[r2SCAN+rVV10] amorphous HfO2 with 6.7 OH per nm², trimethylgallium adsorbed on a full inhibitor layer of aniline (bound by aniline + OH* → C6H6N* + H2O; 4.2 per nm²), less one molecule per cell,, 1.19 nm² cell (remark: one patch of a glass that a learned potential made): closest Ga···H contact, Ga of the molecule to H of an inhibitor = 2.66 Å, h(Ga) of the precursor above the uppermost heavy atom of the unperturbed layer = -1.2 Å, net Bader charge on the adsorbed molecule = -0.01 e